Calculated properties

Q: What does r²SCAN molecular dynamics give for the recoil ejection of O from the surface of bare tetragonal SrTiO3(001), TiO2-ended (kick along the outward normal to the O atom, which has 2 O-Sr and 2 O-Ti bonds to the surface and is outermost, 1.21 nm² cell at 0 K) (remark: not checked against measurements)?
A: The est. post-escape outward K.E. of O (recoil energy 10.23 eV) is 0.09 eV, the est. post-escape outward K.E. of O (recoil energy 10.79 eV) is 0.63 eV and the est. post-escape outward K.E. of O (recoil energy 12.63 eV) is 2.57 eV.